When orthorhombic Cs2Co3S4 [Ibam] is calculated with r2SCAN, the volumetric mass density is 4.29 g/cm^3, the energy relative to the most stable decomposition products is -59 meV atom⁻¹ and the cohesive energy per atom is 3.90 eV atom⁻¹.